- clean m-ZrO2(-111), etch step SF6(g) → F (on 1 Zr) + F (on 2 Zr) + SF4 (on 1 Zr), where the SF4 is held only through its F, with no bond from its S to the surface (SF6 breaking its S-F bond), 1.33 nm² cell: r²SCAN+rVV10 (remark: its electronic state is in doubt) Bader charge of the reacting Zr atom at the transition state 2.65 e, Bader charge of the reacting O atom at the transition state -1.12 e, Bader charge of the reacting S atom at the transition state 2.93 e, Bader charge of the reacting F atom at the transition state -0.65 e